| crystal | case | method | remark | result |
|---|---|---|---|---|
| amorphous HfO2 with 6.7 OH per nm² | reaction O-H* + LaCp3 → O-La(C5H5)2* + CpH (LaCp3 = tris(cyclopentadienyl)lanthanum), 1.19 nm² cell | rev-vdW-DF2//r2SCAN+rVV10 | not checked against measurements; one patch of a glass that a learned potential made | ΔE_rxn (separated reactants → adsorbed products) -1.54 eV; E(separated products) − E(separated reactants) -1.11 eV; desorption energy of the gaseous by-product 0.43 eV |
| amorphous TiO2 carrying chemisorbed O-MoH(C5H5)2* (from MoCp2H2 + O-H*, H2 eliminated), 4.1 OH per nm² | reaction MoH(C5H5)2* + H2 → MoH2(C5H5)* + CpH, 1.46 nm² cell | optB88-vdW//r2SCAN+rVV10 | not checked against measurements; one patch of a glass that a learned potential made; the reference surface relaxed to a lower form; the surface rearranged as it relaxed | ΔE_rxn (separated reactants → adsorbed products) 0.27 eV; E(separated products) − E(separated reactants) 1.15 eV; desorption energy of the gaseous by-product 0.88 eV |
| clean (100)-oriented TiN surface | reaction C5HF6O2* + H2 → Hhfac + H* at a full inhibitor layer of hexafluoroacetylacetone (enol) (bound by Hhfac → C5HO2F6* + ½ H2; 2.8 per nm²), 1.78 nm² cell | rev-vdW-DF2//r2SCAN+rVV10 | r2SCAN+rVV10 missed its lab check on layers' densities and losses; its electronic state is in doubt; other bonds change too | E(separated products) − E(separated reactants) 2.21 eV |
| Ru(0001) (clean surface) | reaction NiCp2 → C10H9Ni* + H* (by C-H scission; NiCp2 = bis(cyclopentadienyl)nickel) at a full inhibitor layer of (dimethylamino)trimethylsilane (bound by SiMe3(NMe2) → SiC5H14N* + ½ H2; 1.9 per nm²), 1.57 nm² cell | optB88-vdW//r2SCAN+rVV10 | not checked against measurements; the inhibitors move aside, over an unknown barrier | ΔE_rxn (separated reactants → adsorbed products) -0.99 eV |
| hydroxylated hexagonal La2O3(0001), with 10.0 OH per nm² | reaction [C4H9S]* + MoO2Cl2 → Cl* + [C4H9S]MoO2Cl at a full inhibitor layer of butanethiol (bound by BuSH + OH* → C4H9S* + H2O; 5.8 per nm²), less one molecule per cell,, 1.20 nm² cell | optB88-vdW//r2SCAN+rVV10 | not checked against measurements; other bonds change too; the slab has a lower form; the surface has many forms, and lower ones may exist | E(separated products) − E(separated reactants) -0.08 eV |
| non-crystalline Al2O3 with 7.2 surface OH groups per square nanometer | reaction [C6H6N]* + GaCl3 → Cl* + [C6H6N]GaCl2 at a full inhibitor layer of aniline (bound by aniline + OH* → C6H6N* + H2O; 4.5 per nm²), less one molecule per cell,, 1.11 nm² cell | r2SCAN+rVV10 | not checked against measurements; one patch of a glass that a learned potential made; the slab has a lower form | E(separated products) − E(separated reactants) 0.28 eV |
| bare cubic TaN(100), distorted | reaction MoO2Br2 → MoO2Br* + Br*, 1.54 nm² cell | optB88-vdW//r2SCAN+rVV10 | not checked against measurements; a structure isn't fully relaxed; its electronic state is in doubt; other bonds change too; the ideal slab's distortion is peculiar to this cell | ΔE_rxn (separated reactants → adsorbed products, surface annealed) -5.68 eV |
| O-precovered Mo(110) (θ = 0.5 ML, threefold hollows, 2×1 structure) | reaction RuCp2 → C10H9Ru* + H* (by C-H scission, with the H going to the surface's O; RuCp2 = bis(cyclopentadienyl)ruthenium), 1.12 nm² cell | rev-vdW-DF2//r2SCAN+rVV10 | not checked against measurements | ΔE_rxn (separated reactants → adsorbed products) -0.39 eV |
| α-cristobalite SiO2(101) slab terminated by single silanols at a coverage of 4.9 nm⁻² | reaction O-H* + Hf(MeCp)2Me(OMe) → O-Hf(MeCp)2(OMe)* + CH4 (Hf(MeCp)2Me(OMe) = methoxo(methyl)bis(methylcyclopentadienyl)hafnium), 1.63 nm² cell | ωB97M-V//r2SCAN+rVV10 | not checked against measurements | E(separated products) − E(separated reactants) -2.48 eV |
| F/NH-terminated amorphous Si3N4 (4.3 F nm⁻², 4.3 NH nm⁻²) | reaction N-H* + Ru(PhEt)(Et-chd) → N-Ru(PhEt)(Et-chd·H)* (Ru(PhEt)(Et-chd) = (1-ethyl-1,4-cyclohexadiene)(ethylbenzene)ruthenium), 1.16 nm² cell | optB88-vdW//r2SCAN+rVV10 | not checked against measurements; its edge-sharing tetrahedra may be unusually reactive; one patch of a glass that a learned potential made; the path runs on past a lower product; the slab has a lower form | ΔE_rxn (separated reactants → adsorbed products) -0.05 eV |
| H-terminated Si0.5Ge0.5(100)-(2×1) (one H per dimer atom) | reaction Si-H* + MoF6 → Si-MoF5* + HF, 1.22 nm² cell | rev-vdW-DF2//r2SCAN+rVV10 | not checked against measurements; one random arrangement of the alloy | E(separated products) − E(separated reactants) 0.40 eV |
| hydroxylated m-ZrO2(-111), bridging OH coverage 4.5 nm⁻² | reaction [C4H9S]* + Zr(NMe2)4 → NMe2* + [C4H9S]Zr(NMe2)3 (Zr(NMe2)4 = tetrakis(dimethylamido)zirconium) at a full inhibitor layer of butanethiol (bound by BuSH + OH* → C4H9S* + H2O; 3.0 per nm²), 1.33 nm² cell | rev-vdW-DF2//r2SCAN+rVV10 | not checked against measurements | E(separated products) − E(separated reactants) 0.74 eV |
| a-MoO3 with 4.1 OH/nm² (Mo native oxide model) | reaction Ru(EtCp)2 → C14H17Ru* + H* (by C-H scission; Ru(EtCp)2 = bis(ethylcyclopentadienyl)ruthenium) at a full inhibitor layer of ethanol (bound by EtOH + OH* → C2H5O* + H2O; 3.4 per nm²), 1.46 nm² cell | r2SCAN+rVV10 | not checked against measurements; its electronic state is in doubt; may be too low, as electrons probably enter the slab's coarsely sampled conduction band; one patch of a glass that a learned potential made; the reference layer relaxed to a lower form | ΔE_rxn (separated reactants → adsorbed products) -0.90 eV |
| bare W(110) | reaction Zr(NMe2)4 → C8H23N4Zr* + H* (by C-H scission; Zr(NMe2)4 = tetrakis(dimethylamido)zirconium) at a full inhibitor layer of aniline (bound by aniline → C6H6N* + ½ H2; 2.7 per nm²), 1.48 nm² cell | optB88-vdW//r2SCAN+rVV10 | not checked against measurements; a product has no bond to the surface, and might desorb | ΔE_rxn (separated reactants → adsorbed products) -0.42 eV |
| bare C54-TiSi2(001) slab | reaction HfCp(OMe)3 → Hf(OMe)3* + C5H5* (HfCp(OMe)3 = (cyclopentadienyl)trimethoxohafnium), 1.57 nm² cell | rev-vdW-DF2//r2SCAN+rVV10 | not checked against measurements; other bonds change too; the slab has a lower form | ΔE_rxn (separated reactants → adsorbed products) -3.15 eV |
| Ge(100) (2×1) reconstructed surface with every dimer atom capped by one H | reaction Ge-H* + PH2(tBu) → Ge-tBu* + PH3 (PH2(tBu) = (tert-butyl)phosphine), 1.28 nm² cell | r2SCAN+rVV10 | not checked against measurements | E(separated products) − E(separated reactants) -0.33 eV |